| Formula | Space group | Method | Average interband dielectric loss factor ε″ over the 800–2500 nm band |
|---|---|---|---|
| monoclinic Zr₆As₂S | C2/m | DFT (r2SCAN) | 36 |
| tetragonal Sr₂Au₄Zn₂Ga | I4/mmm | DFT (r2SCAN) | 27 |
| Hf2AuZn16 | R3m | DFT (r2SCAN) | 41 |
| orthorhombic HfNbP | Pnma | DFT (r2SCAN) | 34 |
| tetragonal La₂Co₂SnSi | P4mm | DFT (r2SCAN) | 21 |
| Pd2RhSe6 | C2/m | r2SCAN+rVV10 | 22 |
| tetragonal MoPd₉Zn₂ | P4/mmm | DFT (r2SCAN) | 59 |
| tetragonal SrYIn₂ | P4/mmm | DFT (r2SCAN) | 22 |
| monoclinic Y₃Zn₂Si₄ | C2/m | DFT (r2SCAN) | 23 |
| monoclinic ScCoC | C2/m | DFT (r2SCAN) | 28 |
| tetragonal La₂Pt₄BiSb₃ | P4̄m2 | DFT (r2SCAN) | 33 |
| tetragonal NbAuAl | I4mm | DFT (r2SCAN) | 32 |